Computed values

According to HSE06 hybrid DFT, CdTiTeO6 (space group P312) has a theoretical band gap of 3.88 eV.

According to HISS, LaAgAs (space group P6₃/mmc, No. 194) (remark: without LO-TO splitting) has a highest optical phonon frequency at Γ of 209 cm^-1.

According to DD-RSH-CAM, Li₃TaSe₄ (space group P-43m, No. 215) (constrained to the Li₃VSe₄ lattice) has a theoretical minimum direct band gap of 4.898 eV.

At the r2SCAN meta-GGA level, B₅N₄P (space group I-4, No. 82) (uniaxially strained by +0.8% along [001]) (remark: without LO-TO splitting) shows a highest optical phonon frequency at Γ of 1070 cm^-1.